triclinic Na2Be4(B2O5)(BO3)2 [P1] / LAK / lattice parameter along the a axis 8.854 Å / unit-cell parameter b 12.727 Å / c 15.247 Å / angle between the b and c axes 90.02 ° / beta 89.98 ° / lattice angle γ 69.55 °